rev-vdW-DF2 gives CH2N adsorbed on Si-terminated NbSi2(10-12) (remark: the surface itself rearranges) a d_min(C–Nb), adsorbate C to surface Nb of 2.37 Å, a d_min(N–Si), adsorbate N to surface Si of 1.79 Å, a d_min(N–Nb), adsorbate N to surface Nb of 2.20 Å, a length of the C–H bond in the adsorbed state of 1.10 Å and a length of the C–N bond in the adsorbed state of 1.39 Å.